Simulation summary

## ScPt₂ZnGa₂ (P3̄m1, No. 164)
r2SCAN meta-GGA results
electrons per atom (filled shells, Ga 4s): 1.3
band centre from the Fermi level (filled shells, Ga 4s): -7.27 eV
electrons per atom (filled shells, Ga 4p): 2.5
band centre from the Fermi level (filled shells, Ga 4p): -3.91 eV